Simulation summary

Calculations on alpha-oxovanadium(IV) sulfate with r²SCAN+U+rVV10 yield a V local moment of 0.73 Bohr magnetons.